First-principles data

Calculations on adsorbed SiH3Br on W(110) with detailed balance with unit sticking on rev-vdW-DF2 (remark: this method missed its lab check on binding energies; some starts fell apart, so it may be short-lived) yield a log10 k_des (s⁻¹) at 200 °C of -12.8, a log10 k_des (s⁻¹) at 300 °C of -7.7 and a log10 k_des (s⁻¹) at 400 °C of -4.1.

With detailed balance with unit sticking on rev-vdW-DF2, we obtain for MoCp(CO)2(NO) adsorbed on Mo(111) (remark: this method missed its lab check on binding energies) a log10 k_des (s⁻¹) at 200 °C of -38.6, a log10 k_des (s⁻¹) at 300 °C of -28.3 and a log10 k_des (s⁻¹) at 400 °C of -21.1.